Calculated properties

r²SCAN+rVV10 gives I4/mmm In(101) deposited on I-42d CdGeAs2(101) a shortest distance across of 2.69 Å and an interface dipole of -0.53 eV.
r²SCAN+rVV10 predicts that Pm-3m FeCo(110) deposited on I-42d ZnSnAs2(110) has a shortest distance across of 2.42 Å and an interface dipole of 0.46 eV.
r²SCAN+rVV10 gives Fm-3m Yb(110) deposited on I-42d ZnGeP2(110) a shortest distance across of 2.70 Å and an interface dipole of -1.77 eV.
r²SCAN+rVV10 gives P6/mmm YCu5(0001) deposited on R-3m Bi2Se3(0001) a shortest distance across of 2.41 Å and an interface dipole of -0.49 eV.
r²SCAN+rVV10 gives Cmcm Zr3AlN(021) deposited on Pnna GeAsSe(001) a shortest distance across of 2.45 Å and an interface dipole of -0.96 eV.
r²SCAN+rVV10 predicts that Imm2 Cu2SnTe3(121) deposited on P-3m1 La2O3(01-11) has a shortest distance across of 2.00 Å and an interface dipole of 0.93 eV.
r²SCAN+rVV10 predicts that Fd-3m MgCu2(110) deposited on F-43m SiGe(110) has a shortest distance across of 2.31 Å and an interface dipole of -0.76 eV.
r²SCAN+rVV10 gives P4/nmm CuMnAs(001) deposited on I-42m Cu2WS4(001) a shortest distance across of 2.32 Å and an interface dipole of 0.09 eV.
r²SCAN+rVV10 gives P63/mcm Y5Ge3(10-10) deposited on R-3c AlF3(11-20) a shortest distance across of 2.19 Å and an interface dipole of -2.63 eV.
r²SCAN+rVV10 predicts that C2/c Ta6S(001) on Fd-3m C(110) has a shortest distance across of 2.08 Å.
r²SCAN+rVV10 predicts that Fd-3m TiW(110) [bcc (110)] on F-43m CuBr(110) has a shortest distance across of 2.54 Å and an interface dipole of -0.31 eV.
r²SCAN+rVV10 predicts that P4/nmm ZrS(001) on Ia-3 Dy2O3(110) has a shortest distance across of 2.09 Å and an interface dipole of 1.43 eV.